Relaxed structures from a DFT study of the reaction O-AlEt2* + O3 → O-AlEt(CH2CH2-OOOH)* (oxidant's insertion; following O-H* + AlEt3 → O-AlEt2* + C2H6; the grafted Al is bonded to one O and one OH of the surface) on α-cristobalite SiO2(101) with 4.9 single silanols per nm²

They can include metastable forms and reference structures, such as a clean host or a free molecule. Learned potentials proposed many of the starting structures, and made any amorphous part.

A slab (AlC4H25O67Si32), relaxed in r2SCAN+rVV10 with the first 40 atoms held:
129
Lattice="12.8567 0 0 -2.0524 12.6918 0 0 0 25" pbc="T T F"
H 7.08 2.814 6
H 3.353 5.987 6
H -0.375 9.16 6
H 8.755 12.333 6
H 1.73 0.184 6.474
H 10.859 3.357 6.474
H 7.132 6.53 6.474
H 3.405 9.703 6.474
O 5.86 1.102 7.332
O 2.133 4.275 7.332
O 11.262 7.448 7.332
O 7.535 10.621 7.332
Si 6.589 2.542 7.355
Si 2.862 5.715 7.355
Si -0.866 8.888 7.355
Si 8.264 12.061 7.355
Si 2.254 0.295 7.843
O 9.267 0.518 7.774
Si 11.383 3.467 7.843
O 5.539 3.691 7.774
Si 7.656 6.64 7.843
O 1.812 6.864 7.774
Si 3.929 9.813 7.843
O 10.941 10.037 7.774
O 0 2.816 7.898
O 9.129 5.989 7.898
O 5.402 9.162 7.898
O 1.675 12.335 7.898
Si 5.232 0.017 8.345
O 2.383 1.84 8.29
Si 1.505 3.19 8.345
O 11.512 5.013 8.29
Si 10.634 6.363 8.345
O 7.785 8.186 8.29
Si 6.907 9.536 8.345
O 4.058 11.358 8.29
O 7.806 2.577 8.414
O 4.078 5.75 8.414
O 0.351 8.923 8.414
O 9.481 12.096 8.414
Si 5.381 4.895 8.849
Si 10.774 11.238 8.845
Si 9.105 1.719 8.851
O 10.409 2.673 8.864
O 6.682 5.85 8.862
Si 1.65 8.065 8.854
O 2.953 9.019 8.864
O -0.774 12.188 8.867
O 5.23 0.628 9.847
O 1.53 3.8 9.838
O 10.683 7.009 9.82
O 6.956 10.178 9.82
O 8.899 1.152 10.348
O 10.515 10.658 10.328
O 5.213 4.332 10.352
O 1.46 7.487 10.352
O 9.292 5.275 11.205
O 5.481 8.504 11.196
Si 4.615 0.389 11.325
O 0.123 2.118 11.299
Si 0.905 3.537 11.299
Si 10.03 6.715 11.258
Si 6.284 9.91 11.254
O 1.753 11.678 11.31
O -0.126 4.738 11.639
O 8.97 7.881 11.606
O 5.274 11.113 11.6
O 3.625 1.606 11.715
Si 11.054 10.797 11.843
Si 9.422 1.321 11.871
Si 5.718 4.554 11.875
Si 1.949 7.686 11.884
O -0.336 10.142 11.948
O 10.891 0.678 12.035
O 7.19 3.934 12.106
O 3.427 7.076 12.104
O 9.556 2.879 12.288
O 5.838 6.122 12.256
Si 4.967 7.476 12.343
O 2.051 9.243 12.291
O -1.659 12.343 12.297
O 5.803 0.374 12.425
Si 12.426 1.043 12.38
O 2.072 3.578 12.411
Si 8.742 4.269 12.358
O 11.187 6.75 12.389
O 7.439 9.883 12.388
Si 1.165 10.597 12.366
Si 8.753 9.013 12.743
O 8.388 0.547 12.838
Si 3.425 2.779 12.825
O 4.675 3.8 12.837
Si -0.353 5.883 12.758
O 0.916 6.882 12.842
O 10.03 10.003 12.819
Si 5.082 12.217 12.773
O 8.962 4.993 13.807
O 5.156 8.197 13.8
O 1.204 11.209 13.837
O -0.245 1.696 13.857
H 9.865 4.946 14.152
O -0.709 5.197 14.195
H 8.694 7.361 14.242
H 6.056 8.178 14.154
O 8.441 8.29 14.171
H 4.888 10.508 14.172
O 4.922 11.471 14.207
O 3.321 2.228 14.333
H -0.285 4.356 14.395
H 0.249 1.17 14.504
H 2.655 1.572 14.592
H -0.596 8.898 14.619
H 5.131 0.553 15.253
H 11.03 9.953 15.313
O 1.744 0.206 15.446
Al 0.76 11.453 15.454
C -1.02 9.26 15.557
H 11.373 8.396 16.051
C 5.013 0.403 16.326
H 3.048 10.897 16.28
C 0.03 9.873 16.471
H 4.387 1.202 16.722
H 0.857 9.198 16.69
C 2.462 11.726 16.677
H 6.019 0.52 16.759
O 1.541 0.684 16.934
O 0.693 1.569 17.002
H -0.38 10.259 17.407
H 2.15 11.563 17.706

A slab (AlC4H25O67Si32), relaxed in r2SCAN+rVV10 with the first 40 atoms held:
129
Lattice="12.8567 0 0 -2.0524 12.6918 0 0 0 25" pbc="T T F"
H 7.08 2.814 6
H 3.353 5.987 6
H -0.375 9.16 6
H 8.755 12.333 6
H 1.73 0.184 6.474
H 10.859 3.357 6.474
H 7.132 6.53 6.474
H 3.405 9.703 6.474
O 5.86 1.102 7.332
O 2.133 4.275 7.332
O 11.262 7.448 7.332
O 7.535 10.621 7.332
Si 6.589 2.542 7.355
Si 2.862 5.715 7.355
Si -0.866 8.888 7.355
Si 8.264 12.061 7.355
Si 2.254 0.295 7.843
O 9.267 0.518 7.774
Si 11.383 3.467 7.843
O 5.539 3.691 7.774
Si 7.656 6.64 7.843
O 1.812 6.864 7.774
Si 3.929 9.813 7.843
O 10.941 10.037 7.774
O 0 2.816 7.898
O 9.129 5.989 7.898
O 5.402 9.162 7.898
O 1.675 12.335 7.898
Si 5.232 0.017 8.345
O 2.383 1.84 8.29
Si 1.505 3.19 8.345
O 11.512 5.013 8.29
Si 10.634 6.363 8.345
O 7.785 8.186 8.29
Si 6.907 9.536 8.345
O 4.058 11.358 8.29
O 7.806 2.577 8.414
O 4.078 5.75 8.414
O 0.351 8.923 8.414
O 9.481 12.096 8.414
Si 9.103 1.719 8.849
O 10.408 2.672 8.865
Si 5.381 4.894 8.851
O 6.681 5.85 8.863
Si 1.65 8.066 8.855
O 2.954 9.019 8.863
Si 10.775 11.238 8.851
O -0.775 12.188 8.866
O 5.246 0.631 9.842
O 1.533 3.8 9.838
O 10.67 7.006 9.823
O 6.954 10.183 9.817
O 8.878 1.147 10.34
O 10.528 10.672 10.343
O 5.21 4.332 10.355
O 1.465 7.5 10.36
O 9.263 5.296 11.224
O 5.482 8.507 11.198
Si 6.276 9.918 11.247
Si 4.603 0.392 11.304
O 0.089 2.14 11.286
Si 0.891 3.547 11.293
Si 10.015 6.729 11.265
O 1.736 11.685 11.282
O -0.123 4.762 11.622
O 8.97 7.909 11.612
O 5.255 11.119 11.579
O 3.614 1.619 11.66
Si 9.397 1.323 11.862
Si 5.702 4.553 11.883
Si 1.938 7.706 11.896
Si 11.045 10.827 11.868
O 10.863 0.674 12.019
O -0.343 10.185 12
O 7.172 3.936 12.127
O 3.419 7.107 12.135
O 9.537 2.88 12.271
O 5.816 6.12 12.264
O 2.035 9.263 12.307
O -1.684 12.379 12.312
O 5.775 0.377 12.425
Si 12.389 1.07 12.371
O 2.053 3.565 12.415
Si 8.727 4.273 12.369
O 11.176 6.756 12.392
Si 4.967 7.487 12.352
O 7.428 9.914 12.383
Si 1.166 10.633 12.381
Si 8.739 9.042 12.748
O 8.361 0.548 12.831
Si 3.411 2.763 12.794
O 4.652 3.794 12.839
Si -0.361 5.893 12.755
O 0.906 6.895 12.847
O 10.017 10.028 12.836
Si 5.058 12.218 12.753
O 12.549 1.765 13.833
O 8.959 4.968 13.827
O 5.189 8.213 13.804
O 1.264 11.293 13.831
H 6.097 8.181 14.141
H 9.869 4.934 14.158
O -0.714 5.177 14.177
O 8.374 8.326 14.166
H 4.952 10.495 14.156
O 4.87 11.457 14.179
O 3.313 2.13 14.28
H -0.314 4.316 14.343
H 8.722 7.439 14.31
H 2.694 1.406 14.425
H 0.054 1.21 14.541
H 2.963 9.085 14.976
H 5.006 0.353 15.128
O 1.385 0.265 15.524
Al 1.639 11.063 15.481
C 2.657 9.427 15.972
O -0.996 11.794 15.965
C 4.787 0.094 16.165
H 1.82 8.796 16.3
O 0.109 11.034 16.441
H 3.863 0.527 16.553
H 4.659 9.961 16.616
H 4.735 12.21 16.65
C 3.81 9.363 16.948
C 5.934 0.025 17.098
H 4.166 8.333 17.052
H 6.259 1.049 17.335
H 3.527 9.707 17.945
H 3.624 12.247 18.048

A slab (AlC4H25O67Si32), relaxed in r2SCAN+rVV10 with the first 40 atoms held:
129
Lattice="12.8567 0 0 -2.0524 12.6918 0 0 0 25" pbc="T T F"
H 7.08 2.814 6
H 3.353 5.987 6
H -0.375 9.16 6
H 8.755 12.333 6
H 1.73 0.184 6.474
H 10.859 3.357 6.474
H 7.132 6.53 6.474
H 3.405 9.703 6.474
O 5.86 1.102 7.332
O 2.133 4.275 7.332
O 11.262 7.448 7.332
O 7.535 10.621 7.332
Si 6.589 2.542 7.355
Si 2.862 5.715 7.355
Si -0.866 8.888 7.355
Si 8.264 12.061 7.355
Si 2.254 0.295 7.843
O 9.267 0.518 7.774
Si 11.383 3.467 7.843
O 5.539 3.691 7.774
Si 7.656 6.64 7.843
O 1.812 6.864 7.774
Si 3.929 9.813 7.843
O 10.941 10.037 7.774
O 0 2.816 7.898
O 9.129 5.989 7.898
O 5.402 9.162 7.898
O 1.675 12.335 7.898
Si 5.232 0.017 8.345
O 2.383 1.84 8.29
Si 1.505 3.19 8.345
O 11.512 5.013 8.29
Si 10.634 6.363 8.345
O 7.785 8.186 8.29
Si 6.907 9.536 8.345
O 4.058 11.358 8.29
O 7.806 2.577 8.414
O 4.078 5.75 8.414
O 0.351 8.923 8.414
O 9.481 12.096 8.414
Si 1.65 8.062 8.849
Si 9.106 1.72 8.855
O 10.407 2.675 8.865
Si 5.379 4.894 8.852
O 6.68 5.85 8.862
O 2.951 9.021 8.863
Si 10.783 11.237 8.856
O -0.776 12.197 8.863
O 5.213 0.667 9.822
O 1.517 3.84 9.818
O 10.65 7.008 9.822
O 6.924 10.193 9.82
O 1.464 7.44 10.327
O 8.923 1.152 10.363
O 5.201 4.326 10.352
O 10.616 10.662 10.358
O 0.049 2.201 11.246
O 5.437 8.555 11.224
Si 4.522 0.478 11.268
Si 0.834 3.62 11.258
O 9.179 5.37 11.25
Si 9.971 6.784 11.262
Si 6.247 9.954 11.256
O 1.684 11.762 11.3
O 3.553 1.716 11.611
O -0.188 4.833 11.572
O 8.959 8.003 11.582
O 5.232 11.171 11.596
Si 9.395 1.381 11.898
Si 5.66 4.566 11.888
Si 1.928 7.704 11.856
Si 11.08 10.886 11.899
O 3.399 7.098 12.139
O 2.051 9.279 12.136
O 10.86 0.776 12.177
O 7.123 3.948 12.165
O 5.798 6.141 12.229
O -0.318 10.28 12.202
O -1.678 12.46 12.249
O 9.492 2.945 12.269
O 5.734 0.512 12.356
Si 12.416 1.152 12.388
O 1.981 3.667 12.392
Si 8.669 4.33 12.393
O 11.126 6.811 12.395
Si 4.941 7.499 12.359
O 7.399 9.976 12.392
Si 1.247 10.655 12.422
Si -0.402 5.948 12.731
Si 8.731 9.117 12.737
Si 4.985 12.337 12.677
O 8.332 0.585 12.845
Si 3.315 2.83 12.779
O 4.587 3.829 12.837
O 0.868 6.945 12.819
O 9.995 10.119 12.832
O 5.181 8.193 13.818
O -0.188 1.823 13.85
O 8.914 5.013 13.852
O 1.625 11.189 13.869
O -0.747 5.223 14.149
O 4.557 11.577 14.112
H 0.729 1.806 14.162
O 2.966 2.161 14.198
H 9.821 4.966 14.184
H 6.082 8.126 14.164
O 8.38 8.387 14.151
H -0.316 4.382 14.337
H 8.763 7.518 14.314
H 5.011 10.742 14.303
H 3.637 1.613 14.678
H -0.614 12.377 14.962
Al 2.778 11.544 15.109
O 6.163 1.333 15.321
O 6.048 2.552 15.384
O 4.753 0.607 15.452
H 3.966 9.443 15.656
C -0.522 12.604 16.028
H 1.698 0.98 16.153
C 3.496 10.178 16.326
H 0.548 10.723 16.502
H -1.497 12.367 16.477
C 0.546 11.796 16.652
H 4.335 10.662 16.848
H 1.839 8.862 16.856
C 2.658 9.399 17.341
H 1.099 12.176 17.503
H 3.256 8.652 17.869
H 2.218 10.05 18.097

A slab (AlC4H25O67Si32), relaxed in r2SCAN+rVV10 with the first 40 atoms held:
129
Lattice="12.8567 0 0 -2.0524 12.6918 0 0 0 25" pbc="T T F"
H 7.08 2.814 6
H 3.353 5.987 6
H -0.375 9.16 6
H 8.755 12.333 6
H 1.73 0.184 6.474
H 10.859 3.357 6.474
H 7.132 6.53 6.474
H 3.405 9.703 6.474
O 5.86 1.102 7.332
O 2.133 4.275 7.332
O 11.262 7.448 7.332
O 7.535 10.621 7.332
Si 6.589 2.542 7.355
Si 2.862 5.715 7.355
Si -0.866 8.888 7.355
Si 8.264 12.061 7.355
Si 2.254 0.294 7.843
O 9.266 0.518 7.774
Si 11.383 3.467 7.843
O 5.539 3.691 7.774
Si 7.656 6.64 7.843
O 1.812 6.864 7.774
Si 3.929 9.813 7.843
O 10.942 10.037 7.774
O 0 2.816 7.898
O 9.129 5.989 7.898
O 5.402 9.162 7.898
O 1.675 12.335 7.898
Si 5.232 0.017 8.345
O 2.383 1.84 8.29
Si 1.505 3.19 8.345
O 11.512 5.013 8.29
Si 10.634 6.363 8.345
O 7.785 8.186 8.29
Si 6.907 9.536 8.345
O 4.058 11.358 8.29
O 7.806 2.577 8.414
O 4.078 5.75 8.414
O 0.351 8.923 8.414
O 9.48 12.096 8.414
Si 1.644 8.064 8.845
Si 9.105 1.717 8.859
O 10.407 2.672 8.866
Si 5.377 4.897 8.861
O 6.684 5.845 8.863
O 2.953 9.014 8.865
Si 10.783 11.237 8.854
O -0.777 12.2 8.861
O 5.231 0.66 9.83
O 1.519 3.835 9.82
O 10.64 6.999 9.827
O 6.993 10.164 9.823
O 1.386 7.468 10.319
O 8.909 1.151 10.368
O 5.186 4.383 10.384
O 10.629 10.652 10.35
O 0.044 2.183 11.235
O 5.508 8.48 11.191
Si 6.318 9.876 11.248
O 1.717 11.692 11.241
Si 4.556 0.408 11.273
Si 0.837 3.595 11.257
O 9.242 5.315 11.276
Si 9.994 6.754 11.281
O 5.271 11.086 11.52
O -0.174 4.804 11.597
O 8.961 7.947 11.63
O 3.585 1.63 11.668
Si 1.916 7.679 11.83
Si 9.382 1.333 11.91
Si 5.646 4.582 11.929
Si 11.095 10.878 11.889
O 3.392 7.044 11.955
O 10.859 0.749 12.156
O 7.119 3.972 12.158
O 2.064 9.241 12.194
O -0.301 10.268 12.188
O -1.657 12.454 12.23
O 9.441 2.886 12.333
Si 4.889 7.504 12.333
O 5.76 0.381 12.377
Si 12.413 1.129 12.375
O 1.999 3.613 12.378
Si 8.671 4.305 12.415
O 5.744 6.133 12.387
O 11.167 6.801 12.391
O 7.428 9.906 12.416
Si 1.261 10.635 12.406
Si 5.024 12.198 12.645
O 8.343 0.477 12.844
Si 3.324 2.786 12.781
Si -0.38 5.927 12.751
O 0.906 6.905 12.829
Si 8.784 9.079 12.787
O 10.012 10.126 12.818
O 4.609 3.761 12.859
O 4.996 8.405 13.694
O -0.206 1.798 13.84
O 1.654 11.26 13.819
O 8.874 4.997 13.875
H 4.92 10.343 13.956
O 4.625 11.283 14.015
H 0.699 1.754 14.18
O 2.927 2.149 14.221
H 9.781 5.04 14.206
O -0.732 5.217 14.172
O 8.658 8.404 14.247
H 8.448 7.466 14.295
H -0.301 4.381 14.376
H 4.891 7.94 14.554
H 3.584 1.658 14.725
O 3.47 5.99 14.815
H 1.941 8.402 14.886
Al 2.932 11.396 14.984
H 5.405 1.212 15.088
C 5.192 0.461 15.864
C 1.898 8.792 15.905
O 3.692 6.362 16.015
H 0.908 9.229 16.048
H 4.003 9.367 16.013
O 4.599 7.283 16.173
C 3.002 9.788 16.19
H 7.285 0.217 16.437
H 4.252 0.75 16.354
H 1.956 7.923 16.576
C 6.329 0.485 16.892
H 2.968 10.142 17.224
H 6.454 1.472 17.345
H 4.096 12.469 17.704

A slab (AlC4H25O67Si32), relaxed in r2SCAN+rVV10 with the first 40 atoms held:
129
Lattice="12.8567 0 0 -2.0524 12.6918 0 0 0 25" pbc="T T F"
H 7.08 2.814 6
H 3.353 5.987 6
H -0.375 9.16 6
H 8.755 12.333 6
H 1.73 0.184 6.474
H 10.859 3.357 6.474
H 7.132 6.53 6.474
H 3.405 9.703 6.474
O 5.86 1.102 7.332
O 2.133 4.275 7.332
O 11.262 7.448 7.332
O 7.535 10.621 7.332
Si 6.589 2.542 7.355
Si 2.862 5.715 7.355
Si -0.866 8.888 7.355
Si 8.264 12.061 7.355
Si 2.254 0.295 7.843
O 9.267 0.518 7.774
Si 11.383 3.467 7.843
O 5.539 3.691 7.774
Si 7.656 6.64 7.843
O 1.812 6.864 7.774
Si 3.929 9.813 7.843
O 10.941 10.037 7.774
O 0 2.816 7.898
O 9.129 5.989 7.898
O 5.402 9.162 7.898
O 1.675 12.335 7.898
Si 5.232 0.017 8.345
O 2.383 1.84 8.29
Si 1.505 3.19 8.345
O 11.512 5.013 8.29
Si 10.634 6.363 8.345
O 7.785 8.186 8.29
Si 6.907 9.536 8.345
O 4.058 11.358 8.29
O 7.806 2.577 8.414
O 4.078 5.75 8.414
O 0.351 8.923 8.414
O 9.481 12.096 8.414
Si 1.644 8.064 8.841
Si 9.106 1.719 8.856
O 10.407 2.675 8.865
Si 5.376 4.893 8.857
O 6.682 5.846 8.864
O 2.954 9.013 8.867
Si 10.785 11.238 8.856
O -0.776 12.2 8.86
O 5.226 0.663 9.827
O 1.537 3.852 9.809
O 10.638 7.002 9.828
O 6.967 10.151 9.832
O 1.385 7.46 10.315
O 8.925 1.151 10.363
O 5.177 4.347 10.365
O 10.645 10.664 10.36
O 0.081 2.183 11.212
Si 0.862 3.6 11.243
Si 4.567 0.418 11.279
O 9.252 5.352 11.315
Si 10.017 6.78 11.299
O 5.526 8.491 11.287
Si 6.323 9.894 11.281
O 1.767 11.681 11.273
O -0.167 4.799 11.572
O 5.288 11.113 11.564
O 3.562 1.615 11.667
O 9.003 7.985 11.659
Si 1.943 7.668 11.812
Si 9.421 1.356 11.895
Si 5.667 4.529 11.901
O 3.414 7.022 11.94
Si -1.725 10.897 11.894
O 10.895 0.757 12.135
O 7.145 3.917 12.089
O 2.079 9.22 12.194
O -0.268 10.277 12.188
O -1.616 12.472 12.235
O 9.505 2.913 12.297
O 5.771 6.081 12.341
O 5.784 0.437 12.365
Si 12.446 1.143 12.363
O 2.026 3.642 12.36
Si 8.676 4.298 12.409
O 11.218 6.817 12.387
Si 4.913 7.448 12.368
O 7.456 9.939 12.426
Si 1.296 10.627 12.432
Si -0.358 5.904 12.739
Si 5.047 12.262 12.657
O 8.377 0.528 12.84
Si 3.328 2.78 12.781
O 4.643 3.711 12.847
O 0.964 6.858 12.837
Si 8.817 9.125 12.807
O 10.052 10.16 12.838
O -0.182 1.846 13.815
O 5.015 8.225 13.795
O 8.791 4.938 13.895
O 1.688 11.21 13.858
H 5.057 10.542 14.134
O 4.658 11.428 14.068
H 0.718 1.794 14.171
O 2.895 2.154 14.211
O -0.653 5.183 14.163
H 2.281 6.118 14.162
H -0.374 4.266 14.272
H 9.674 5.058 14.263
O 8.714 8.482 14.283
H 8.169 7.701 14.404
O 3.105 5.826 14.595
H 4.657 7.779 14.587
H 2.446 8.507 14.687
H 3.55 1.719 14.771
H 5.332 1.297 15.125
Al 2.93 11.449 15.061
C 2.618 8.572 15.767
C 5.099 0.536 15.886
O 2.893 6.227 15.952
O 3.53 7.506 16.137
H 4.385 9.704 16.11
C 3.298 9.858 16.182
H 1.669 8.415 16.284
H 4.146 0.827 16.35
H 7.176 0.34 16.544
C 6.199 0.597 16.961
H 3.121 10.038 17.245
H 6.292 1.59 17.408
H 3.95 12.584 17.772

A slab (AlC4H25O67Si32), relaxed in r2SCAN+rVV10 with the first 40 atoms held:
129
Lattice="12.8567 0 0 -2.0524 12.6918 0 0 0 25" pbc="T T F"
H 7.08 2.814 6
H 3.353 5.987 6
H -0.375 9.16 6
H 8.755 12.333 6
H 1.73 0.184 6.474
H 10.859 3.357 6.474
H 7.132 6.53 6.474
H 3.405 9.703 6.474
O 5.86 1.102 7.332
O 2.133 4.275 7.332
O 11.262 7.448 7.332
O 7.535 10.621 7.332
Si 6.589 2.542 7.355
Si 2.862 5.715 7.355
Si -0.866 8.888 7.355
Si 8.264 12.061 7.355
Si 2.254 0.295 7.843
O 9.267 0.518 7.774
Si 11.383 3.467 7.843
O 5.539 3.691 7.774
Si 7.656 6.64 7.843
O 1.812 6.864 7.774
Si 3.929 9.813 7.843
O 10.941 10.037 7.774
O 0 2.816 7.898
O 9.129 5.989 7.898
O 5.402 9.162 7.898
O 1.675 12.335 7.898
Si 5.232 0.017 8.345
O 2.383 1.84 8.29
Si 1.505 3.19 8.345
O 11.512 5.013 8.29
Si 10.634 6.363 8.345
O 7.785 8.186 8.29
Si 6.907 9.536 8.345
O 4.058 11.358 8.29
O 7.806 2.577 8.414
O 4.078 5.75 8.414
O 0.351 8.923 8.414
O 9.481 12.096 8.414
Si 9.102 1.716 8.858
O 10.407 2.67 8.866
Si 5.38 4.894 8.854
O 6.682 5.849 8.863
Si 1.651 8.066 8.851
O 2.955 9.02 8.863
Si 10.781 11.238 8.854
O -0.777 12.197 8.863
O 5.231 0.697 9.808
O 1.5 3.8 9.836
O 10.649 6.993 9.83
O 6.961 10.188 9.814
O 1.459 7.495 10.35
O 8.887 1.137 10.357
O 5.199 4.35 10.364
O 10.604 10.659 10.352
Si 4.544 0.442 11.243
O 5.509 8.48 11.178
Si 6.282 9.9 11.236
O 1.72 11.712 11.165
O 0.025 2.19 11.332
Si 0.843 3.588 11.293
O 9.259 5.291 11.27
Si 9.998 6.735 11.28
O 3.559 1.649 11.644
O -0.145 4.829 11.607
O 8.953 7.922 11.617
O 5.223 11.081 11.551
Si 9.371 1.298 11.897
Si 5.676 4.552 11.901
Si 1.941 7.734 11.878
Si 11.079 10.854 11.89
O 10.844 0.686 12.105
O 7.146 3.942 12.142
O 3.415 7.119 12.118
O -0.297 10.27 12.147
O 2.078 9.302 12.23
O 5.747 0.424 12.338
O 9.471 2.852 12.316
O 5.787 6.114 12.312
O -1.682 12.417 12.289
Si 12.378 1.093 12.422
O 2.017 3.628 12.399
Si 8.699 4.268 12.406
O 11.159 6.798 12.405
Si 4.959 7.495 12.35
O 7.424 9.938 12.378
Si 1.256 10.694 12.353
Si 8.743 9.068 12.747
Si 4.977 12.214 12.667
O 8.324 0.466 12.839
Si 3.34 2.787 12.791
O 4.628 3.767 12.84
Si -0.366 5.948 12.758
O 0.897 6.958 12.84
O 10.026 10.046 12.82
O 1.563 11.423 13.74
O 5.168 8.285 13.773
O 12.562 1.724 13.905
O 8.925 4.948 13.868
O 4.517 11.37 14.042
H 4.795 10.435 14.066
O 3.014 2.156 14.236
H 9.824 4.898 14.219
O -0.702 5.24 14.184
H 6.052 8.208 14.161
O 8.364 8.383 14.174
H -0.211 4.448 14.426
H 8.786 7.549 14.403
H 0.346 1.301 14.491
H 0.027 11.754 14.577
H 3.722 1.77 14.765
H 5.681 1.416 14.917
Al 2.733 11.658 15.062
O -0.458 12.011 15.394
H 3.036 9.166 15.535
H 0.628 9.465 15.614
C 5.361 0.739 15.722
C 2.674 10.01 16.137
H 7.396 0.087 16.221
H 4.563 1.256 16.272
O 0.665 12.015 16.309
C 1.225 9.74 16.492
C 6.542 0.573 16.7
H 3.283 10.031 17.046
H 6.893 1.532 17.088
O 0.59 10.86 17.147
H 1.08 8.964 17.25
H 4.21 12.65 17.558

A slab (AlC4H25O67Si32), relaxed in r2SCAN+rVV10 with the first 40 atoms held:
129
Lattice="12.8567 0 0 -2.0524 12.6918 0 0 0 25" pbc="T T F"
H 7.08 2.814 6
H 3.353 5.987 6
H -0.375 9.16 6
H 8.755 12.333 6
H 1.73 0.184 6.474
H 10.859 3.357 6.474
H 7.132 6.53 6.474
H 3.405 9.703 6.474
O 5.86 1.102 7.332
O 2.133 4.275 7.332
O 11.262 7.448 7.332
O 7.535 10.621 7.332
Si 6.589 2.542 7.355
Si 2.862 5.715 7.355
Si -0.866 8.888 7.355
Si 8.264 12.061 7.355
Si 2.254 0.295 7.843
O 9.267 0.518 7.774
Si 11.383 3.467 7.843
O 5.539 3.691 7.774
Si 7.656 6.64 7.843
O 1.812 6.864 7.774
Si 3.929 9.813 7.843
O 10.941 10.037 7.774
O 0 2.816 7.898
O 9.129 5.989 7.898
O 5.402 9.162 7.898
O 1.675 12.335 7.898
Si 5.232 0.017 8.345
O 2.383 1.84 8.29
Si 1.505 3.19 8.345
O 11.512 5.013 8.29
Si 10.634 6.363 8.345
O 7.785 8.186 8.29
Si 6.907 9.536 8.345
O 4.058 11.358 8.29
O 7.806 2.577 8.414
O 4.078 5.75 8.414
O 0.351 8.923 8.414
O 9.481 12.096 8.414
Si 1.651 8.066 8.843
Si 9.104 1.718 8.855
O 10.406 2.673 8.866
Si 5.379 4.894 8.856
O 6.681 5.849 8.863
O 2.953 9.022 8.863
Si 10.782 11.236 8.855
O -0.778 12.198 8.86
O 5.225 0.671 9.824
O 1.492 3.831 9.824
O 10.641 7.001 9.827
O 6.964 10.196 9.81
O 1.473 7.462 10.33
O 10.621 10.636 10.347
O 8.902 1.139 10.355
O 5.195 4.355 10.37
O 5.47 8.53 11.179
Si 6.268 9.937 11.228
Si 4.528 0.475 11.267
O 0.031 2.237 11.323
Si 0.826 3.646 11.281
O 9.208 5.352 11.285
Si 9.979 6.777 11.277
O 1.649 11.783 11.256
O 5.227 11.141 11.523
O 3.587 1.73 11.628
O -0.165 4.885 11.594
O 8.958 7.988 11.604
Si 1.947 7.76 11.844
Si 9.384 1.339 11.892
Si 5.667 4.58 11.906
Si 11.082 10.884 11.885
O 10.849 0.73 12.136
O 2.069 9.332 12.132
O 7.129 3.958 12.161
O 3.412 7.146 12.156
O -0.317 10.277 12.2
O -1.671 12.462 12.19
O 9.473 2.9 12.277
O 5.793 6.15 12.283
O 5.729 0.443 12.372
Si 12.393 1.128 12.407
O 2.009 3.702 12.381
Si 8.683 4.301 12.411
O 11.14 6.827 12.402
Si 4.964 7.526 12.353
O 7.395 9.97 12.384
Si 1.235 10.701 12.411
Si 4.99 12.263 12.649
Si 8.733 9.123 12.742
O 8.323 0.524 12.834
Si 3.322 2.85 12.779
Si -0.378 5.995 12.76
O 0.911 6.99 12.83
O 9.997 10.124 12.822
O 4.607 3.831 12.867
O 5.205 8.305 13.776
O 1.627 11.289 13.832
O 12.566 1.693 13.91
O 8.918 4.95 13.882
O 4.602 11.389 14.038
H 4.966 10.484 14.071
H 0.606 1.817 14.245
O 2.926 2.183 14.196
O -0.66 5.321 14.201
H 6.079 8.18 14.175
O 8.364 8.43 14.168
H 9.794 4.835 14.272
H 2.056 6.154 14.354
H 8.845 7.639 14.43
H 2.734 8.324 14.648
H 3.588 1.734 14.734
H 0.102 5.099 14.754
Al 2.879 11.455 15.041
H 5.372 1.295 15.123
O 2.127 5.661 15.191
H 1.223 8.89 15.409
C 2.278 8.661 15.585
C 5.122 0.532 15.876
O 1.441 6.562 16.11
C 3.032 9.83 16.161
H 4.077 9.547 16.334
H 4.185 0.852 16.354
H 7.201 0.271 16.505
O 2.34 7.57 16.534
C 6.235 0.541 16.939
H 2.618 10.067 17.15
H 6.357 1.519 17.41
H 3.978 12.513 17.735
